ωB97M-V/C-PCM//B3LYP-D4 run on the aqueous cleavage of the Si-N bond of SiH(NH2)2-NHSiH3 (a cluster model of hydrogen-rich nitride or polysilazane) by HF, 3 further explicit waters, etchant at 1 mol/L, associative path (remark: this method missed its lab check) finished: Gibbs energy of the reactant complex relative to the separated reactants (25 °C) = 17.7 kJ/mol, Gibbs energy of the first transition state relative to the separated reactants (Si-F forms, 25 °C) = 22.0 kJ/mol, Gibbs energy of the first intermediate relative to the separated reactants (adduct, 25 °C) = -46.0 kJ/mol, Gibbs energy of the second intermediate relative to the separated reactants (adduct, 25 °C) = 4.3 kJ/mol, Gibbs energy of the third transition state relative to the separated reactants (Si-O forms and H transfer, 25 °C) = 22.1 kJ/mol, Gibbs energy of the third intermediate relative to the separated reactants (adduct, 25 °C) = -53.9 kJ/mol
PBE0-D3(BJ)/SMD//B3LYP-D4 run on aqueous oxidation of the Si-H bond of Si(SiH3)3-H (a cluster model of silicon) by peracetic acid with HF, +3 explicit H2O, [preassociated etchant] = 1 M, one-step oxidation (remark: this method missed its lab check) finished: Gibbs energy of the reactant complex relative to the separated reactants (25 °C) = 20.5 kJ/mol, Gibbs energy of the transition state relative to the separated reactants (Si-O forms, H-O forms, Si-H breaks, O-O breaks and 4 H transfers, 25 °C) = 107.1 kJ/mol, Gibbs energy of the product complex relative to the separated reactants (25 °C) = -376.7 kJ/mol
r2SCAN-D4/SMD//B3LYP-D4 run on the aqueous cleavage of the Ge-H bond of GeH2(GeH3)-H (a cluster model of germanium) by OH⁻, 3 further explicit waters, etchant at 1 mol/L, direct path with no adduct (remark: this method missed its lab check) finished: Gibbs energy of the reactant complex relative to the separated reactants (25 °C) = 29.2 kJ/mol, Gibbs energy of the intermediate relative to the separated reactants (with the bond broken and a new group on the center, 25 °C) = 107.6 kJ/mol, Gibbs energy of the second transition state relative to the separated reactants (H transfer, 25 °C) = 106.5 kJ/mol, Gibbs energy of the product complex relative to the separated reactants (25 °C) = 11.1 kJ/mol
ωB97M-V/C-PCM//B3LYP-D4 run on the aqueous cleavage of the Si-N bond of Si(NH2)3-NHCH3 (a cluster model of SiCN) by HF2⁻, 3 further explicit waters, etchant at 1 mol/L, associative path (remark: this method missed its lab check) finished: Gibbs energy of the reactant complex relative to the separated reactants (25 °C) = 29.5 kJ/mol, Gibbs energy of the first transition state relative to the separated reactants (Si-F forms, 25 °C) = 46.2 kJ/mol, Gibbs energy of the intermediate relative to the separated reactants (adduct, 25 °C) = -13.2 kJ/mol, Gibbs energy of the second transition state relative to the separated reactants (Si-N breaks, 25 °C) = 5.7 kJ/mol, Gibbs energy of the product complex relative to the separated reactants (25 °C) = -40.0 kJ/mol